Simulation summary

At the DFT-HSE06 level, a neutral Lu vacancy defect (Vac_Lu) in lutetium trifluoride (LuF3) [Pm-3m, cubic] (32-atom cell) shows a mean outward NN displacement Δr around the defect of 0.064 angstrom and a maximum host-atom displacement of 1.301 angstrom. At the DFT-r2SCAN level, the (110) surface of VPd2Ag [P4/mmm] (5.9 Å film) shows a surface energy γ of 1.67 J/m². At the DFT (LDA) level, a neutral Sc vacancy (10-fold site) in Sc3Si5 [P1] (32-atom cell, Si-rich) (remark: doubtful: it includes the strain energy of another functional's geometry) shows a formation enthalpy of 2.16 eV. According to SevenNet-l3i5 (machine-learned potential), Sc2NO [C2/c, monoclinic] has a lowest zone-center optical phonon frequency (negative if imaginary) of 169.5 cm^-1. At the optPBE-vdW level, a neutral Sb interstitial (Sb_i) in InSb5Te9 [P1, triclinic] (30-atom cell) shows a calculated HOMO-LUMO gap of 0.000 eV. According to DFT-r2SCAN, a 2D form of hafnium diselenide (HfSe2) has an ionization potential (IP) of 5.94 eV. According to DFT-PBEsol, K2HSBr [P21/m, monoclinic] has an average electron effective mass of 0.38 m₀. At the MACE-MPA-0 (machine-learned potential) level, Al on the Ta site (Al_Ta) in D022 TaPd3 (1 in 9) shows a substitution energy E_sub of -0.59 eV. According to MACE-MPA-0 (machine-learned potential), the (101) face of SmCo2Ge2 [I4/mmm, tetragonal] (7.3 Å film) has a surface energy γ of 1.58 J/m². At the HISS level, the (110) face of KSrRhH6 [F-43m, cubic] (10.8 Å film) (remark: doubtful: it includes the strain energy of another functional's geometry) shows a surface energy γ of 0.40 J/m². According to DFT-PBEsol, the (010) surface of Y2NiGe [P21/m] (8.2 Å film) has a work function Φ of 3.33 eV. According to vdW-DF3-opt1, S on the Se site (S_Se) (2-fold site) in Ga5P3Se3 [Pm, monoclinic] (1 in 9) (remark: doubtful: it includes the strain energy of another functional's geometry) has a substitution energy E_sub of -0.37 eV. According to MS0, Pd2NiTe4 [C2/m, monoclinic] (remark: doubtful: it includes the strain energy of another functional's geometry) has a formation enthalpy of -0.37 eV per atom. At the DFT (LDA) level, La on the Ba site (La_Ba) in BaCu [R-3m, rhombohedral] (1 in 14) (remark: doubtful: it includes the strain energy of another functional's geometry) shows a substitution energy E_sub of 0.11 eV. At the PET-OMat-S (machine-learned potential) level, a neutral Sn interstitial (Sn_i) in SnSi5 [Cmc21, orthorhombic] (36-atom cell, Sn-rich) shows a formation enthalpy of 0.93 eV. According to AM05, Cr on the Fe site (Cr_Fe) (site 2 of 2) in β-iron disilicide (1 in 8) (remark: doubtful: it includes the strain energy of another functional's geometry) has a substitution energy E_sub of 1.48 eV. At the r2SCAN+D3(BJ) level, the (11-20) face of MgHfAs2 [R-3m, rhombohedral] (5.7 Å film) shows a DOS near E_F (about ±0.2 eV) of 0.410 states/eV per atom. According to DFT (LDA), the (010) face of ZrTi3N2 [Amm2, orthorhombic] (10.4 Å film) has a DOS near E_F (about ±0.2 eV) of 0.783 states/eV per atom. At the DFT (LDA) level, In on the Ga site (In_Ga) in CuGa4Al [I4/mcm, tetragonal] (12.5% In) shows a DOS near E_F (about ±0.4 eV) of 0.320 states/eV per atom. At the MACE-MPA-0 (machine-learned potential) level, CrRh [P4/mmm, tetragonal] shows a volume per atom of 13.3 Å3/atom. At the r2SCAN+D4 level, a 2D form of Te2Se [P63mc, hexagonal] (1 layer) shows a cleavage energy of 0.30 J/m². According to DFT-r2SCAN, neutral Mn on the In site (Mn_In) in MnRh2In [P4/mmm, tetragonal] (under -1% of biaxial strain in the (001) plane, 32-atom cell) has a DOS near E_F (about ±0.4 eV) of 0.628 states/eV per atom, a near-E_F spin polarization of 55.04 %, a total spin moment per cell of 41.32 μB and a max. atomic spin moment m_s of 4.102 μB. According to DFT-PBEsol, Mg6SeSTe4 [Cm, monoclinic] (remark: doubtful: it relaxed to a cell whose proportions differ from the given one's by over 8%) has an average electron effective mass of 0.19 m₀. According to DFT-r2SCAN, AgCNTe [Pnnm, orthorhombic] has a harmonic mean of the directional hole effective masses of 0.477 m₀.